DFT results

Formula & Space group & Case & Functional & Remark & Result \\
\hline
SiO$_{2}$/strained-Si$_{0.75}$Ge$_{0.25}$(110) (in-plane lattice constant of Si) & - & Ge atom (bonded to 3 Si at 2.42 to 2.69 Å and 1 Ge at 2.48 Å; 2.0 Å from the defect's centre; 6.2 Å into the Si0.75Ge0.25 from the interface) at a Si vacancy (charge -1; spin moment 1 μB; 4.5 Å into the Si0.75Ge0.25 from the interface) in a stack & PBEsol ΔSCF on HSE06 geometries & atoms' shifts narrowly missed their lab check; one small model of the interface & Ge 2p core-level shift in the initial-state approximation, with respect to the same atom in the absence of the defect -0.12 eV; final-state component of the Ge 2p CLS vs. the same atom in the defect-free cell -0.15 eV \\
fluorinated rutile SnO2(110), with 4.7 terminal F and 4.7 bridging F per nm² & - & etch step *SnF + *O + HF(g) + HF(g) → *SnF-F + *O-H + HF(g) (HF splitting its H-F bond over SnF and O, with a second HF as the proton's relay), computational cell spanning 1.29 nm² in the surface plane & r2SCAN+rVV10 & sensitive to the slab's thickness; the saddle covers only a later part of the step; charges from the smooth valence density & Bader charge Q$_{B}$ (reacting O, TS) -1.29 e; Bader charge Q$_{B}$ (reacting Sn, TS) 2.60 e \\
amorphous In-Ga-Zn oxide (In:Ga:Zn = 4:2:3) & - & In atom (bonded to 6 O; 2.60 Å from the defect) at interstitial H (charge -1; as a hydroxyl; nearest metals Zn at 2.4 Å, In at 2.6 Å, In at 2.6 Å, In at 3.0 Å and In at 3.0 Å) & LAK on r2SCAN geometries & such values missed their lab check, which had only other elements; a learned potential made the glass; it may ionize in a larger cell; metals trap two of the electrons, and in HSE06 such forms are almost never as stable as charge +1; includes a lasting rearrangement of the glass & ¹¹⁵In quadrupolar coupling constant C_Q 245 MHz \\
zinc-blende GaP & F-43m & C on P's site, charge -1 & DFT-PBEsol & - & C–Ga distance to the 4 nearest Ga neighbors 2.04 angstrom; C–Ga stretching force constant for the 4 nearest Ga neighbors 7.4 eV/Å² \\